When dissolved Mg in RuAl (Pm-3m) (rich limits set by the pure elements or spontaneous vacancies, ignoring other compounds) is calculated with PBEsol on r2SCAN geometries (remark: the same calculation in r2SCAN missed its lab check; this route is in doubt), the equilibrium Ea for Ru-vacancy-assisted diffusion from the ground-state site, Ru-rich is 4.17 eV, the equilibrium activation energy for diffusion by the Al vacancy mechanism, relative to its most stable site (Ru-rich limit) is 5.70 eV, the equilibrium activation energy for diffusion by the Ru vacancy mechanism, relative to its most stable site (Al-rich limit) is 2.69 eV and the equilibrium Ea for Al-vacancy-assisted diffusion from the ground-state site, Al-rich is 9.24 eV.